compound; space group; system; method; remark; result
titanium disilicide; Cmcm, no. 63; unsupported Ø 1.23 nm nanowire with [001] axial orientation, made, wire stoichiometry Ti10Si20, 30 atoms in the 1D unit cell; r2SCAN; not checked against measurements; "E − E_bulk per atom at 0 K 0.550 eV per atom; excess energy per unit nominal surface area at 0 K 1.91 J/m2"
non-crystalline In-Ga oxide of metal composition In:Ga = 1:2; -; "O atom (neighbours Ga at 1.86 Å (which has 4 O), Ga at 1.89 Å (5 O), In at 2.10 Å (5 O); 2.72 Å from the defect) at an O vacancy (charge 0; the missing O was bonded to 2 Ga; nearest metals Ga at 1.6 Å, Ga at 1.7 Å, Ga at 2.6 Å, In at 3.3 Å and In at 3.5 Å)"; LAK with a full core hole on r2SCAN geometries; "such values missed their lab check; a learned potential made the glass"; "shift in the O K-edge absorption threshold with respect to the same atom without the defect -0.05 eV; O K-edge absorption centroid shift relative to the same atom without the defect 0.25 eV"
amorphous Ga2O3; -; "O atom (neighbours Ga at 1.83 Å (which has 4 O), Ga at 2.01 Å (5 O), Ga at 2.10 Å (5 O); 2.22 Å from the defect) at an O vacancy (charge +2; the missing O was bonded to 3 Ga; nearest metals Ga at 1.8 Å, Ga at 2.5 Å, Ga at 2.5 Å, Ga at 2.5 Å and Ga at 3.1 Å)"; LAK ΔSCF on r2SCAN geometries; "not checked against measurements; a learned potential made the glass; includes a lasting rearrangement of the glass; without the cell's charged background, about 0.2 eV higher per unit of positive charge"; O 1s core-level shift (CLS) from the mean O binding energy in the pristine film 0.08 eV
reaction Pt(CH3)2(cod)(g) + 11 H2(g) → Pt(s) + 10 CH4(g); -; cod: 1,5-cyclooctadiene; ωB97M-V with measured sublimation enthalpies; this method missed its lab check; enthalpy of reaction at 298 K -9.84 eV
RuCp2 adsorbed on Al/Ru-terminated RuAl(110); -; -; optB88-vdW//rev-vdW-DF2; the same calculation in rev-vdW-DF2 missed its lab check; "adsorption energy, with more negative values meaning stronger binding -0.86 eV; formation energy relative to Ru(s), CH4(g) and H2(g) 11.09 eV"
BN; F-43m; interstitial H, net spin 1 μB at charge 0 and 0 μB at charge -1, in a metastable form at charge 0; HISS; -; "total mass-weighted distortion ΔQ (0/-1) 1.53 amu^½ Å; max. atomic displacement, 0/-1 0.43 Å"
the gas-phase abstraction Ir(Me-amd)(CO)2 + CH3 → Ir(CH3NC(CH3)NCH2)(CO)2 + CH4; -; Me-amd: N,N'-dimethylacetamidinate; PBE0-D3(BJ)//ωB97X-D3(BJ); the same calculation in ωB97M-V missed its lab check on activation energies; activation enthalpy ΔH‡ at 298 K for the doublet pathway from isolated reactants 14.6 kJ mol⁻¹
copper dialuminide; I4/mcm, no. 140; vacancy-assisted yttrium migration, substituting for Al, as a complex with a vacant Al site; RPBE on r2SCAN geometries; not checked against measurements; vacancy–solute binding energy, positive for attraction 1.40 eV
gas-phase reaction ReCp(CO)2(NCMe) → ReCp(CO)2 + MeCN; -; NCMe: acetonitrile; a collision-limit estimate on ωB97M(2)//PBE0-D3(BJ); not checked against measurements; "upper limit of log10 k∞ (k∞ in s⁻¹) at 200 °C -2.1; upper limit of log10 k∞ (k∞ in s⁻¹) at 300 °C 1.4"
gaseous AlC19H38N3O in the saturated vapor over solid Al2(C17H32N3)2(OMe)2(Me)2 (C17H32N3 has SMILES CCN(CC)C(=NC1CCCCC1)[N-]C1CCCCC1); -; molecular crystal in the C2/c structure, primitive cell of 2 formula units; r2SCAN+rVV10//rev-vdW-DF2; "the same calculation in rev-vdW-DF2 missed its lab check on differences between like compounds; melting and decomposition are ignored"; vapor mole fraction y_i at P_sat = 1 Torr 0.99
2H-molybdenum disulfide; -; Se_S-Se_S, 2H polytype, at the measured lattice, charge 0, atom: Mo with 4 S at 2.40 Å and 2 Se at 2.51 Å, 2.5 Å from the defect; PBEsol ΔSCF on r2SCAN geometries; such values missed their lab check, which had only other elements; ΔE_B(Mo 3d) relative to the perfect crystal -0.14 eV
the reaction cyclo[CCH(O)CH2CH2CHCHCH2CH2]* → cyclo[CCH(O)CH2CH2CCHCH2CH2]* + H* on Rh(100); -; -; optB88-vdW//rev-vdW-DF2; not checked against measurements; energy change of the surface reaction, each species adsorbed on its own -0.24 eV
a-InGaZnO4; -; one Kr atom, most stable site in a single supercell, center 2.09 Å from the nearest unperturbed host atom, shortest guest–host distance d(Kr–O) = 2.74 Å, static; r2SCAN+rVV10; "a learned potential made the glass; bonds of the glass change"; "atoms-in-molecules (AIM) charge on krypton 0.01 e; greatest distance moved by any atom of the glass 0.97 Å; glass strain energy 1.13 eV; deformation energy E_def remaining after guest removal 0.07 eV"
InP (F-43m) at 6.25% Ga occupancy of the In site (1.2×10²¹ Ga atoms per cm³); -; neutral dopant repeated periodically, cell clamped at the dopant-free r2SCAN+rVV10 lattice, SO coupling ignored; HSE06 on r2SCAN geometries; not checked against measurements; "host-core-aligned shift of the valence band maximum (VBM) with doping -0.015 eV; spectral weight P_Km(k) of the valence band edge state 99 %; Ga share of the VB edge 1.1 %; E_C(doped) − E_C(undoped) with the host cores aligned -0.052 eV; remaining spectral weight at the bottom of the conduction band 99 %; CBM weight on Ga 3.4 %"
amorphous In-Ga oxide (In:Ga = 1:5); -; "Ga atom (bonded to 4 O; to 5 O without the defect; 2.05 Å from the defect) at an O vacancy (charge 0; the missing O was bonded to 3 Ga; nearest metals Ga at 1.5 Å, Ga at 1.6 Å, Ga at 2.1 Å, Ga at 3.3 Å and Ga at 3.4 Å)"; r2SCAN; "not checked against measurements; a learned potential made the glass; with the core hole its sign may differ"; "Ga 1s BE shift (initial state only) vs. mean Ga BE of the defect-free film 0.52 eV; initial-state Ga 1s core-level binding energy shift relative to the same atom in the defect-free structure 0.42 eV"
initially bare hexagonal La2O3(0001) after adsorption of 3.3 HBr per nm²; -; removal of one surface atom as H2O(g), 1.20 nm² supercell; rev-vdW-DF2//r2SCAN+rVV10; "not checked against measurements; a rebuilt layer, which a real surface needn't reach; an upper bound"; lowest removal energy found among the sites, with any ligands supplied by the surface 2.53 eV
amorphous 5:1:6 indium-gallium-zinc oxide; -; "O atom (bonded to 1 In and 3 Zn; 3.08 Å from the defect) at an O vacancy (charge 0; the missing O was bonded to 3 In and 1 Zn; nearest metals Zn at 1.6 Å, In at 2.1 Å, In at 2.3 Å, In at 2.8 Å and In at 2.9 Å)"; r2SCAN; "such values missed their lab check; a learned potential made the glass"; "¹⁷O C_Q -2.63 MHz; EFG asymmetry parameter η 0.52"
monoclinic ZrO2; P21/c; C on O's site next to Hf on Zr's site, charge +3, spin 1/2, on the O site with 3 Zr at a mean 2.09 Å, about C1 symmetry, nucleus: O with 1 C at 1.38 Å and 2 Zr at 2.21 to 2.22 Å, 1.38 Å from the atom with the most spin; r2SCAN on HSE06 geometries; -; "¹⁷O quadrupolar coupling constant C_Q -7.24 MHz; spin density integrated over the atom's Voronoi cell 0.103 electrons"
baddeleyite-type hafnium oxide; -; C_O-Ta_Hf, charge +3, on the O site with 3 Hf at 2.04 to 2.14 Å, atom: Ta with 6 O at 1.96 to 2.29 Å and 1 C at 2.03 Å, part of the defect; r2SCAN; -; ground-state Bader charge of Ta 2.68 e
bilayer of GaSe-type Ga2SeTe (Se-Ga-Ga-Te from the bottom) on SnSe2 in AbC AbbA stacking; -; site order bottom to top, uppercase = anion, coherently strained layers; rev-vdW-DF2; "not checked against measurements; rough, as the gap is nearly or fully closed"; "electrostatic potential jump from the vacuum below to the vacuum above 491.5 mV; wavenumber of the rigid-layer shear mode 16.4 cm-1; interlayer breathing mode of rigid layers 24.5 cm-1"
amorphous In-Ga-Zn oxide (In:Ga:Zn = 4:1:1); -; O atom (bonded to 4 In at 2.08 to 2.39 Å), defect-free, quenched sample 6; HSE06 on r2SCAN geometries; "such values missed their lab check; a learned potential made the glass; the sign means little, as η is near 1"; ¹⁷O C_Q -3.33 MHz
adsorbed AlH(CH3)2 splitting into adsorbed AlH(CH3) and adsorbed CH3 on the Al-terminated (110) facet of Al3Ta, precovered with 3.6 N(CH3)2 nm⁻²; -; supercell area of 1.4 nm²; harmonic transition-state theory on rev-vdW-DF2; "this method missed its lab check on clean surfaces' barriers; the layer rearranges into a higher form than its reference, and a lower one may exist; any barrier to entering the layer is left out; only an estimate, as no saddle converged"; log10 of the reactive uptake coefficient at 300 °C, excluding site blocking by the layer -0.2
Pca2₁ ZrO2 with 6.25% Sc on cation sites and 3.12% Cl on anion sites; -; stress-free, single Zr30Sc2O62Cl2 special quasirandom structure, collective polarization reversal through the Pbcm intermediate with oxygen crossing the cation planes; PBEsol; "the same calculation in r2SCAN+rVV10 missed its lab check; real films switch at far lower fields"; "intrinsic coercive field for forward switching, from the steepest slope of the energy path 12.7 MV/cm; E_c (intrinsic, max. path slope, backward) 12.3 MV/cm"
clean Ag(111) single-crystal surface; -; ordered monolayer of the amine C12H27N (R-NH2 → RNH2*, R = dodecyl), grafting density 3.97 molecules/nm², 2 per simulation cell; optB88-vdW on rev-vdW-DF2 geometries; not checked against measurements; grafting energy per molecule from the vapour onto the ungrafted surface (favourable when negative) -1.85 eV